Simulation summary

Q: What does r²SCAN give for Cs2RbCdF6 (Fm-3m)?
A: The average Bader volume per Cs atom is 37.4 Å³, the average Bader volume per Rb atom is 22.9 Å³, the average Bader volume per Cd atom is 12.6 Å³ and the average Bader volume per F atom is 17.1 Å³.

Q: What does r²SCAN give for MnAgAu2 (I-4m2)?
A: The average Bader volume per Mn atom is 11.6 Å³, the average Bader volume per Ag atom is 16.2 Å³ and the average Bader volume per Au atom is 19.9 Å³.

Task: estimate the r²SCAN+U result for CrSbO₄ (Cmmm).
Answer: average Bader volume per Cr atom 7.8 Å³, average Bader volume per Sb atom 8.9 Å³ and average Bader volume per O atom 12.0 Å³

Q: What does r²SCAN give for CuMnS₄ (P2₁/c)?
A: The average Bader volume per Cu atom is 11.4 Å³, the average Bader volume per Mn atom is 11.0 Å³ and the average Bader volume per S atom is 20.1 Å³.

Task: estimate the r²SCAN+rVV10 result for PbMgGeCl₆ (P3̄1c).
Answer: average Bader volume per Pb atom 24.4 Å³, average Bader volume per Mg atom 5.5 Å³, average Bader volume per Ge atom 16.1 Å³ and average Bader volume per Cl atom 31.3 Å³

Q: What does r²SCAN give for NpPd2Si2 (I4/mmm)?
A: The average Bader volume per Np atom is 20.5 Å³, the average Bader volume per Pd atom is 18.1 Å³ and the average Bader volume per Si atom is 15.2 Å³.

Task: estimate the r²SCAN+U result for Zn₂Fe₃RhO₈ (R3̄m).
Answer: average Bader volume per Zn atom 10.8 Å³, average Bader volume per Fe atom 7.5 Å³, average Bader volume per Rh atom 11.7 Å³ and average Bader volume per O atom 11.9 Å³

Task: estimate the r²SCAN+rVV10 result for C₁₃H₁₅NO₄S (P2₁).
Answer: average Bader volume per C atom 9.1 Å³, average Bader volume per H atom 6.1 Å³, average Bader volume per O atom 14.6 Å³, average Bader volume per N atom 13.0 Å³ and average Bader volume per S atom 31.7 Å³

Q: What does r²SCAN give for YZrRu₄ (F4̄3m)?
A: The average Bader volume per Y atom is 13.7 Å³, the average Bader volume per Zr atom is 14.4 Å³ and the average Bader volume per Ru atom is 18.4 Å³.

Q: What does r²SCAN+rVV10 give for RbInTe (Cmcm)?
A: The average Bader volume per Rb atom is 30.2 Å³, the average Bader volume per In atom is 31.4 Å³ and the average Bader volume per Te atom is 53.9 Å³.

Q: What does r²SCAN give for ZnIn₇ (Fm3̄m)?
A: The average Bader volume per Zn atom is 21.5 Å³ and the average Bader volume per In atom is 25.5 Å³.

Q: What does r²SCAN give for V₂Se₃ (P1̄)?
A: The average Bader volume per V atom is 10.6 Å³ and the average Bader volume per Se atom is 26.9 Å³.